Simulation summary

| Crystal | Space group | Case | measured | Method | Calculated band gap [eV] |
|---|---|---|---|---|---|
| Y₂Sc₃N₅ | I4/mmm | - | - | LDA | 0.0 |
| CaCl₂ (calcium chloride) | Fm3̄m | - | CaCl2 (Pnnm): band gap = 10.5 eV (single crystal, XPS and quantum yield) | HSE | 6.3 |
| BiPdBaO₆ | P312 | - | - | r2SCAN+rVV10 | 0.0 |
| PdAuY₂ | Fm3̄m | fixed Y₂RhPd cell | - | vdW-DF3-opt2 | 0.0 |
| Al₄BAs₃Bi₂ | R3m | - | - | GGA-PBEsol | 0.0 |
| KRhS2 | P-3m1 | - | - | revM06 | 4.0 |
| ZnAg₂SiS₄ | Pc | -2% axial strain in the [001] direction | unstrained ZnAg2SiS4 (monoclinic, Pc): band gap = 3.28 eV (direct) | LDA+U | 1.6 |
| Cu₂ZnSiS₄ (copper zinc silicon sulfide) | Pc | (100) in-plane biaxial strain of +2.4% | unstrained Cu2ZnSiS4 (α, orthorhombic): band gap = 3.25 eV | SCAN+rVV10 | 1.9 |
| ordered Mg₀.₅Cd₀.₅SiP₂ | I4̄ | (001) in-plane biaxial strain of +2.4% | - | HISS | 2.2 |
| Cu2VTeS3 | Cm | - | - | optB88-vdW | 0.0 |
| PbCdTe₂ | R3m | - | - | evGW0@r2SCAN | 1.2 |
| Hg₃SSe₂ | P3m1 | - | - | HISS | 0.3 |
| Lu₄N₂O₃ | C2/m | - | - | LDA | 1.7 |
| Rb3TeF | Pm-3m | +1% biaxial strain in the (001) plane | - | HSE | 2.9 |
| PbCa₄Te₅ | I4/mmm | - | - | DD-RSH-CAM | 1.7 |
| LaRbSSe | R3m | - | - | r2SCANh | 3.3 |
| ordered Hf₀.₅Zr₀.₅Ni₂Cu₃ | Immm | - | - | GGA-PBEsol | 0.0 |
| SnTeS₄ | P2/m | - | - | HSE | 1.3 |
| BaNaSb | P4/nmm | - | - | r²SCAN | 0.8 |
| TiTaN | P4/mmm | - | - | HISS | 0.0 |
| Ca2MgRu2 | Immm | - | - | LDA | 0.0 |
| In₆P₃AsSb₂ | P3m1 | - | - | GAM | 0.0 |
| MoSi₂ (molybdenum disilicide) | P4/mmm | - | - | HSE | 0.0 |
| α-zinc chloride | - | - | - | HSE12 | 6.1 |